First-principles data

Compound; Symmetry; Case; Functional; Remark; Result
free-standing (110) film of 10 cation layers cut from zinc blende (F-43m) AlN; -; indexed with a = 4.4 Å, b = 4.4 Å, c = 4.4 Å, (2×2) slab, each surface with 3 adsorbed H2O per 54 Å²; one-shot HSE06 on r2SCAN+rVV10 orbitals and geometries; "not checked against measurements; sensitive to the arrangement of H; the k-mesh can miss a band edge"; mean electron affinity χ of the two faces, referenced to the bulk conduction band minimum 2.60 eV
amorphous ZrO2; -; one Ne atom, at one cell's bottleneck, in a ring of 4 Zr and 4 O atoms, centred 1.56 Å from the nearest atom of the undisturbed glass, closest contact Ne to O 2.07 Å; rev-vdW-DF2 on r2SCAN+rVV10 geometries; "not checked against measurements; a learned potential made the glass"; "activation energy of permeability (peak of the lowest-barrier path across the glass, gas-phase reference) 2.75 eV; migration barrier from the lowest-energy site to the highest saddle point on the most favorable path through the glass 2.33 eV"
CaAg2Ge2; I4/mmm; -; PBEsol + Boltzmann transport; the same calculation in r2SCAN missed its lab check; "electrical resistivity due to phonon scattering at 295 K, current along a 13.3 uOhm cm; electrical resistivity due to phonon scattering at 295 K, current along c 7.53 uOhm cm; average electrical resistivity over crystal directions at 295 K, phonon scattering only 10.6 uOhm cm"
wurtzite MgO with 5 Be for Mg in 16 formula units; -; one special quasirandom structure, stress-free, space group P1; r2SCAN+rVV10; "not checked against measurements; the wurtzite cell's phonons weren't tested"; "shortest lattice parameter 3.112 angstrom; length of the intermediate cell axis 3.202 angstrom; lattice constant along the longest crystallographic axis 4.729 angstrom; volume per formula unit 20.10 Å³; maximum ionic displacement relative to the ideal sites 0.64 angstrom"
PH3 adsorbed on fluorinated β-Ga2O3(010), with 2.9 terminal F and 8.7 bridging F per nm²; -; coverage 0.73 per nm², intact; r2SCAN+rVV10; "not checked against measurements; the surface is metastable, as it has a lower form; a bond of the surface opens"; energy of adsorption, negative when adsorption is favorable -1.47 eV
clean (2×4)-reconstructed (001) surface of InP with mixed dimers; -; reaction As4(g) → As4* (adsorption of a growth species), 2.77 nm² surface cell; RPBE//r2SCAN+rVV10; not checked against measurements; ΔE_ads (negative when energetically favorable) 0.02 eV
a-InGaO (In:Ga = 3:1); -; O atom (bonded to 3 In and 1 Ga at 1.93 to 2.29 Å), defect-free, melt-quenched sample 4; r²SCAN; "such values missed their lab check; a learned potential made the glass"; "C_Q(¹⁷O) 2.67 MHz; η (EFG) 0.56"
rutile TiO2 with 4 Al for Ti and 2 O vacancies in 8 formula units; -; lowest arrangement found, stress-free, space group P1, the ideal rutile cell's axes a ≤ b, single domain at 0 K and fixed strain; GGA-PBEsol; "the same calculation in r2SCAN+rVV10 missed its lab check; the rutile cell is probably only metastable; undoped rutile TiO2 comes out much too soft"; "avg. static dielectric constant κ 24.5; ε_s along a 26.4; b-axis static k value 27.4; static permittivity ε_c 19.5"
amorphous SiO2 film surface with an areal OH density of 4.1/nm²; -; "bis(cyclopentadienyl)dimethylhafnium adsorbed on a full inhibitor layer of butylphosphonic acid (bound by BuPO3H2 + OH* → PC4H10O3* + H2O; 3.4 per nm²), less one molecule per cell,, 1.45 nm² supercell"; transition-state theory on HSE06-D3(BJ)//r2SCAN+rVV10; "not checked against measurements; one patch of a glass that a learned potential made; the slab has a lower form; with estimated vibrations"; "k_B T² d ln k_des/dT for molecular desorption at 250 °C 0.79 eV; log10 k_des (k_des in s⁻¹) for desorption of the intact molecule at 150 °C 8.3; log10 k_des (k_des in s⁻¹) for desorption of the intact molecule at 250 °C 10.1; log10 k_des (k_des in s⁻¹) for desorption of the intact molecule at 350 °C 11.3"
hexagonal TaN; P-6m2; Ni diffusion by exchange with a vacancy, at a N lattice site with a paired N vacancy, rich limits bounded by the pure elements or by spontaneously forming vacancies, no competing compounds included; optB86b-vdW on r2SCAN geometries; "the same calculation in r2SCAN missed its lab check; may not be converged with the cell's size; diffusion in real samples may be far faster"; "E_a for diffusion, equilibrium c_v, Ta-rich 4.33 eV; E_a for diffusion, equilibrium c_v, N-rich 7.00 eV"
β-Si3N4(0001) with 6.0 NH2 and 6.0 NH per nm²; -; "surface N atom (bonded to 3 H and Si; donating an H bond to N, donating an H bond to Se; level with the adsorbate-free surface's top heavy atom) beside reacted H2Se (split into HSe (with no bond to the surface) and H (on N)), coverage 0.67 per nm²"; PBEsol ΔSCF on r2SCAN+rVV10 geometries; "its lab check passed, but had no case like this; other products may be lower"; "E_B(N 1s) (adsorbate-free surface E_vac = 0, calibrated to one experimental line) 403.64 eV; E_B(N 1s) − E_B(substrate N 1s) 3.09 eV"
F on O's site in amorphous InGaZnO4 of low density (5.53 g/cm³); -; at an O site originally bonded to Zn at 1.84 Å, Zn at 1.87 Å, In at 2.11 Å; HISS; "a learned potential made the glass; not checked against measurements; one site in one model; may include the glass's own relaxation; the ion has left its site, so it's more like an interstitial near a neutral vacancy; includes a lasting rearrangement of the glass"; (-/+) defect level below the bottom of the conduction band -0.27 eV
gas-phase reaction Cu(thd)2 + H2 → CuH(thd) + Hthd; -; thd: 2,2,6,6-tetramethyl-3,5-heptanedionato; ωB97M(2)//PBE0-D3(BJ); "not checked against measurements; the saddle lies below the separated products; oxidative addition wasn't searched"; single-step enthalpy of the transition state relative to separated reactants at 298 K 132.0 kJ mol⁻¹
bare Si(001)-2×1 surface with one C atom occupying the closest equivalent top-layer position that has no bond to the site; -; reaction SiH4(g) → SiH3* + H* (dissociative adsorption) at the two atoms of one dimer (bare Si and bare Si), 2.36 nm² surface cell; r2SCAN+rVV10; -; "ZPE correction to the activation barrier, relative to the adsorbed state -0.01 eV; difference in zero-point energy between the transition state and the separated reactants 0.02 eV; ZPE(adsorbed state before reaction) − ZPE(separated reactants) 0.04 eV; zero-point vibrational energy (ZPVE) correction to the reaction energy of the product relative to the separated reactants 0.06 eV"
H-covered Si(001)-2×1, strained by −3.0% in its plane; -; "reaction BH3(g) + H* → BH2* + H2(g) (exchange with a surface group; the two bonds swap partners) at a surface Si atom, 2.22 nm² cell"; r2SCAN+rVV10; other bonds change too; zero-point vibrational energy (ZPVE) correction to the reaction energy between separated reactants and separated products -0.09 eV
ZnO (space group P63mc) doped with 1.2×10²¹ cm⁻³ In (2.78% of the Zn sublattice); -; non-SOC calculation, ordered array of neutral impurities, host at its undoped r2SCAN lattice constants; HSE06 on r2SCAN geometries; this method missed its lab check; "theoretical bandgap shift of the undoped host with the same number of added electrons and a uniform compensating background -0.136 eV; increase in the optical gap ΔE_g,opt (undoped host, equal electron density in jellium) 1.223 eV; optical effective mass m*_opt of the dopant-free host with as many extra electrons and a uniform neutralizing background 0.437 m₀; bare plasma frequency ω_p of the dopant-free host with equally many electrons in jellium 1.93 eV"
the reaction CFO* → CO* + F* on Ir(111); -; -; optB88-vdW//rev-vdW-DF2; not checked against measurements; surface reaction energy ΔE, each adsorbate in its own cell -0.73 eV
single Ti atom on freestanding InSe monolayer with one Se vacancy in the top Se layer; -; -; RPBE on r2SCAN+rVV10 geometries; "not checked against measurements; leaving the opening costs more; a lower state that displaces an atom of the sheet isn't counted"; penetration barrier through the sheet from the most stable site 1.72 eV
gaseous SiF2(OH)2⁺; -; doublet, cation of: difluorodihydroxysilane; ωB97X-D3(BJ); -; "central atom–ligand distance d(Si–F) 1.541 angstrom; central atom–ligand distance d(Si–O) 1.665 angstrom; F–Si–F angle 116 deg; θ_min(F–Si–O) 111 deg; largest angle subtended at Si by F and O 115 deg; O–Si–O angle 85 deg"
SiH3 adsorbed on bare Rh(111); -; coverage 1.01 per nm², reacted: split into SiH (on Rh) and 2 × H (on Rh), 2 Si-H bonds opened; RPBE; -; closest bonding distance of adsorbate Si to surface Rh 2.31 angstrom
a free-standing (110) film of 4 cation layers cut from rutile (P42/mnm) TiO2; -; at -2% biaxial strain, bare; r2SCAN+rVV10; "not checked against measurements; these methods wrongly put other TiO2 phases below rutile"; "energy relative to the bulk rutile (P42/mnm) phase without strain 268.2 meV per cation; energy of the equally strained crystal that it was cut from relative to the bulk rutile (P42/mnm) phase without strain 51.3 meV per cation"
amorphous Al2O3 film surface with an areal OH density of 7.2/nm²; -; "reaction O-H* + MoO2Cl2 → O-MoO2Cl* + HCl at a full inhibitor layer of dichlorodimethylsilane (bound by SiMe2Cl2 + H* → SiC2H6Cl* + HCl; 3.6 per nm²), less one molecule per cell,, 1.11 nm² surface unit cell, gas-phase pressure of 10 Pa"; transition-state theory on HSE06-D3(BJ)//r2SCAN+rVV10; "not checked against measurements; one patch of a glass that a learned potential made; the slab has a lower form; with estimated vibrations"; "log₁₀ of the net reaction rate per surface site (s⁻¹) at 250 °C, side reactions ignored -6.6; log₁₀ of the net reaction rate per surface site (s⁻¹) at 400 °C, side reactions ignored -5.4; log₁₀ of the net reaction rate per surface site (s⁻¹) at 550 °C, side reactions ignored -4.6"
gas-phase ion-pair formation e⁻ + GeMeBr → GeBr⁺ + CH3⁻ + e⁻; -; -; CCSD(T)//ωB97X-D3(BJ); not checked against measurements; 0 K thermochemical limit for the reaction 9.93 eV
interstitial H in amorphous In-Zn oxide (In:Zn = 5:1); -; 174-atom sample no. 5; r2SCAN + transition-state theory; "a learned potential made the glass; the activation energy is too high, to judge by measurements"; "E_a(D) of the defect (q = +1, 100–400 °C) 1.35 eV; log10 of the Arrhenius prefactor of the diffusivity in cm²/s for charge +1 between 100 and 400 °C -0.4"
Al(CH3)Cl2(ads) → AlCl2(ads) + CH3(ads) on mixed-terminated (Al/Co) CoAl(110); -; -; rev-vdW-DF2; this method missed its lab check; "activation energy (E_a) relative to the adsorbed reactant state 0.48 eV; TS energy vs. gas-phase reactant -1.28 eV"
an N dangling bond (backed by three Ga) with added H near the interface of SiO2 on the polar faces of Al0.25Ga0.75N; -; 1.1 Å into the Al0.25Ga0.75N from interface 2, the N face, (000-1), of Al0.25Ga0.75N against SiO2; HSE; "one site in one model; shallow levels aren't counted; a lower structure may be missing"; "stable charge state q at E_F = E_V (Al0.25Ga0.75N) 1 e; stable charge state at the CBM of Al0.25Ga0.75N 0.00 e"
the gas-phase dissociation SbH2(NCO)⁺ → SbH2 + NCO⁺; -; -; ωB97M-V//ωB97X-D3(BJ); not checked against measurements; D(0 K) 5.38 eV
amorphous SiO2 with an orthorhombic HfO2(100) overlayer; -; "O atom (bonded to 2 Si at 1.61 to 1.62 Å with an angle of 117°; 2.5 Å into the amorphous SiO2 from the interface) in a stack"; r2SCAN ΔSCF on HSE06 geometries; "atoms' shifts narrowly missed their lab check; one small model of the interface; includes this model's interface dipole"; O 1s photoelectron peak shift in binding energy, zeroed at the mean line within the orthorhombic HfO2 film 1.59 eV
Ge-S bond breaking by HF(aq) in GeS2 modeled as a GeH2(OH)-SGeH3 cluster; -; 3 additional explicit water molecules, 1 M etchant, associative mechanism; PBE0-D3(BJ)/SMD//B3LYP-D4; this method missed its lab check; "Gibbs free energy of association of the separated reactants into the reactant complex at 25 °C 17.2 kJ mol⁻¹; free energy of activation from the separated reactants to the first transition state at 25 °C (Ge–F bond formation with 2 hydrogen transfers) 52.7 kJ mol⁻¹; Gibbs free energy of the intermediate (adduct) relative to the separated reactants at 25 °C 52.1 kJ mol⁻¹; G(TS2) − G(separated reactants) for Ge–S bond breaking with H transfer at 25 °C 67.1 kJ mol⁻¹; G_rel of the product complex (25 °C, reference: infinitely separated reactants) 40.9 kJ mol⁻¹"
amorphous In-Zn oxide (In:Zn = 1:3); -; "Zn atom (bonded to 4 O; to 5 O without the defect; 2.92 Å from the defect) at interstitial H (charge -1; as H on metal; nearest metals Zn at 1.6 Å, Zn at 1.7 Å, Zn at 2.6 Å, Zn at 2.6 Å and Zn at 2.8 Å)"; HSE06 on r2SCAN geometries; "such values missed their lab check; a learned potential made the glass; usually not the lowest form at this charge; includes a lasting rearrangement of the glass; the sign means little, as η is near 1"; nuclear quadrupole coupling constant C_Q of ⁶⁷Zn -25.1 MHz
gas-phase reaction PH2(tBu) + HF → PH(tBu)F + H2; -; -; r2SCAN-D4//PBE0-D3(BJ); "not checked against measurements; the barrier from the reactants' complex may be much higher"; single-step enthalpy of the transition state relative to separated reactants at 298 K 217.9 kJ mol⁻¹
amorphous In-Ga-Zn-O (In:Ga:Zn = 1:1:4); -; "O atom (bonded to 2 Ga and 2 Zn; to 2 Ga and 1 Zn without the defect; 3.07 Å from the defect) at an O vacancy holding one H (charge -1; as H on metal; the missing O was bonded to 1 In and 3 Zn; nearest metals Ga at 1.5 Å, In at 1.8 Å, Zn at 2.5 Å, Zn at 2.6 Å and Zn at 3.3 Å)"; r²SCAN; "such values missed their lab check; a learned potential made the glass; metals trap two of the electrons, and in HSE06 such forms are almost never as stable as charge +1"; "C_Q(¹⁷O) -2.97 MHz; η (EFG) 0.34"